ScAgZn₄ (space group P6₃mc) by HSE03 (remark: doubtful) → ScZn₂–AgZn₂ mixing energy (P63/mmc endmembers as reference) -2.027 meV/atom